First-principles data

| compound | symmetry | system | functional | remark | result | experimental value |
|---|---|---|---|---|---|---|
| monoclinic Al$_{2}$B$_{2}$As$_{3}$Sb(010) surface | Cm | 3.7 Å film | SevenNet-l3i5 (machine-learned potential) | - | surface energy per unit area 0.47 J m⁻² | - |
| Ni(111) surface | - | 7.9 Å film | LDA | - | work function Φ 5.49 eV | work function 5.35 eV (fcc, single crystal, (111) face, photoemission) |
| monoclinic LaLuS$_{3}$(100) surface | P2$_{1}$/m | 6.9 Å film | GGA-PBE | - | electron affinity (EA) 3.15 eV | - |
| cubic Mg$_{4}$SnPbO$_{8}$ | F$\bar{4}$3m | - | GGA-PBE | - | crystallographic density D$_{x}$ 5.458 g/cm³; nearest-neighbor distance averaged over all atoms 2.057 angstrom; length of lattice vector a 8.753 angstrom; average distance from Pb to its 4 nearest neighbors 2.089 angstrom; average distance from Sn to its 4 nearest neighbors 2.008 angstrom | - |
| hexagonal MoSeTe | P6$_{3}$mc | - | PBE+D3(BJ) | - | bulk elastic modulus 54 GPa | - |
| LaCuOSe | P4/nmm | (100) surface, 4.1 Å film | GGA-PBE | - | electron affinity (EA) 2.89 eV | - |
| monoclinic Ta$_{2}$Nb$_{2}$AsP$_{3}$ | C2 | - | GGA-PBEsol | - | length of lattice vector a 4.731 angstrom; unit-cell parameter b 11.37 angstrom; cell length c 4.731 angstrom | - |
| tetragonal Hf$_{3}$CN$_{2}$ | I4/mmm | - | PET-OMAD-S (machine-learned potential) | - | G$_{Hill}$ 167.4 GPa; modulus of elasticity (Hill average) 411.1 GPa; single-crystal elastic constant C11 466.7 GPa; single-crystal elastic constant C12 193.0 GPa; single-crystal elastic constant C13 101.1 GPa; single-crystal elastic constant C33 541.1 GPa | - |
| monoclinic In$_{2}$Hf$_{2}$O$_{7}$ | C2/m | - | AM05 | - | V/N 15.2 Å³ per atom | - |
| NbW3S8 | Cm | sheet, 1 layer | rev-vdW-DF2 | - | cleavage energy E$_{cl}$ 0.44 J m⁻² | - |
| monoclinic MnFe$_{2}$Ni$_{3}$(001) surface | P2/m | 6.1 Å film | LDA | doubtful: it includes the strain energy of another functional's geometry | surface energy per unit area 2.77 J m⁻² | - |
| Ir7Pt | Cmmm | Pd substituting for Pt, 1 in 4 | r²SCAN | - | length of lattice vector a 5.458 angstrom; unit-cell parameter b 7.728 angstrom; cell length c 5.461 angstrom; average of the 12 shortest interatomic distances from the doping site 2.737 angstrom; relative change in volume per atom -0.125 % | - |
| In2Ga2AlAs5 | Imm2 | - | PET-OMAD-S (machine-learned potential) | - | V/N 24.9 Å³ per atom | - |
| tetragonal PbCaTi$_{2}$O$_{6}$ | I$\bar{4}$2m | - | GGA-PBE | - | V/N 12.0 Å³ per atom | - |
| orthorhombic RuIr(001) surface | Pmmn | 9.5 Å film | GGA-PBE | - | surface energy per unit area 3.50 J m⁻² | - |
| Ta2ZrN3 | P-62m | (10-10) surface, 9.2 Å film | r²SCAN | - | work function Φ 4.86 eV | - |
| Li3PS2Se2 | P-421m | (100) surface, 9.2 Å film | LDA | - | IP 5.91 eV | - |
| orthorhombic PdSn$_{4}$(001) surface | Ccce | 6.4 Å film | r²SCAN | - | electronic density of states near the Fermi level (within about 0.2 eV) 0.439 states/eV per atom | - |
| orthorhombic PtNiGe$_{2}$ | Pmn2$_{1}$ | - | GGA-PBE | - | V/N 15.6 Å³ per atom | - |
| monoclinic Sc$_{5}$InN$_{6}$ | C2/m | - | GGA-PBEsol | - | min. optical phonon freq. at Γ (imag. as negative) 126.6 cm⁻¹ | - |
| tetragonal YNi$_{2}$B$_{2}$C | I4/mmm | Cu$_{\mathrm{Ni}}$, 10% Cu | GGA-PBEsol | - | length of lattice vector a 3.508 angstrom; cell length c 10.36 angstrom; average of the 4 shortest interatomic distances from the doping site 2.135 angstrom; relative change in volume per atom 0.638 % | - |
| monoclinic K$_{3}$RbF$_{2}$Cl$_{2}$ | Pm | - | GGA-PBE | - | V/N 29.3 Å³ per atom | - |
| cubic WGe(001) surface | P2$_{1}$3 | 10.0 Å film | GGA-PBE | - | electronic density of states near the Fermi level (within about 0.2 eV) 0.546 states/eV per atom | - |
| hexagonal diamond Si | P6$_{3}$/mmc | H$_{\mathrm{i}}^{0}$, 36-atom cell, from the pure elements | LDA | doubtful: it includes the strain energy of another functional's geometry | ΔE$_{f}$ 1.15 eV | - |
| monoclinic BiSb$_{3}$Se$_{2}$Te$_{4}$ | Cm | 2D sheet, 1 layer | RPBE+D3 | - | electron affinity (EA) 3.90 eV | - |
| beta-SrSi$_{2}$(110) surface | - | 4.7 Å film | PBE+D4 | doubtful: it includes the strain energy of another functional's geometry | surface energy per unit area 0.77 J m⁻² | - |
| pyrite-type OsSe$_{2}$(001) surface | - | 8.9 Å film | GGA-PBEsol | - | surface energy per unit area 1.37 J m⁻² | - |
| MgZnO2 | P-4m2 | Cu substituting for Zn, 1 in 8 | r²SCANh | - | calculated widest DOS gap near the Fermi level E$_{F}$ 1.653 eV; calculated highest occupied to lowest unoccupied eigenvalue gap 0.000 eV; net μ$_{spin}$ per cell 1 μB; max. atomic spin moment m$_{s}$ 0.648 μB | Mg0.5Zn0.5O (alloy): band gap 4.5 eV (film, metastable solid solution) |
| monoclinic HfCoNiSi$_{2}$(010) surface | C2/m | 3.7 Å film | r²SCAN+rVV10 | doubtful: it includes the strain energy of another functional's geometry | surface energy per unit area 2.55 J m⁻² | - |
| WP | I41md | - | GGA-PBEsol | - | length of lattice vector a 3.211 angstrom; cell length c 11.10 angstrom; crystallographic density D$_{x}$ 12.46 g/cm³; nearest-neighbor distance averaged over all atoms 2.448 angstrom; shortest nearest-neighbor distance 2.448 angstrom | WP (Pnma): density 12.365 g/cm³ (X-ray) |
| orthorhombic Sr$_{2}$CuO$_{3}$(001) surface | Immm | 6.3 Å film | r²SCAN | doubtful | electronic density of states near the Fermi level (within about 0.2 eV) 0.111 states/eV per atom | - |
| monoclinic SnGe$_{4}$STe$_{4}$ | Cm | - | GLLB-SC | - | orientationally averaged effective hole mass (harmonic average) 0.173 mₑ | - |